Simulation summary

We ran HISS+SOC on CaPdPtAu4 (space group I-4m2) and found that its theoretical band gap is 0.00 eV.
We ran GGA-PBEsol on W_Si (site 1 of 5) in SiC (space group P3m1) (on 1 of 20 sublattice sites) (remark: doubtful: the moment doesn't fit the electron count, so bands are partly filled on this k-mesh) and found that its total magnetic moment per cell is 1.121 μB and its highest spin moment of any atom is 0.729 μB.
When Ir2Si (space group Fm-3m) is calculated with PET-OMAD-S (machine-learned potential), the G_VRH is 72.75 GPa, the E_VRH is 200.1 GPa, the C11 is 458.2 GPa, the C12 is 172.6 GPa, the C44 is 44.66 GPa and the VRH Poisson's ratio is 0.376.
We ran HSE on Mn_Cu in SrCuO2 (space group Cmcm) (on 1 of 8 sublattice sites) and found that its electronic density of states near the Fermi level (within about 0.4 eV) is 0.055 states/eV per atom and its highest spin moment of any atom is 3.473 μB.
We ran GGA-PBEsol on Sb substituting for S (next to 1 Hf and 2 Zr) in HfZr3S4Se4 (space group P3) (1 in 12) (remark: doubtful: the moment doesn't fit the electron count, so bands are partly filled on this k-mesh) and found that its theoretical largest Eg near the Fermi energy is 0.213 eV and its theoretical electronic gap between occupied and empty levels is 0.000 eV.
We ran DD-RSH-CAM on ScAgZrSe4 (space group Imma) and found that its theoretical largest Eg near the Fermi energy is 1.192 eV and its theoretical electronic gap between occupied and empty levels is 1.192 eV.
When MgCd2Hg2Te5 (space group R3m) is calculated with HSE, the theoretical Eg (direct) is 0.815 eV.
We ran N12 on neutral Va_Rb in Rb2CdCl2Br2 (space group I4/mmm) (35-atom supercell) and found that its total magnetic moment per cell is 0.999 μB and its highest spin moment of any atom is 0.123 μB.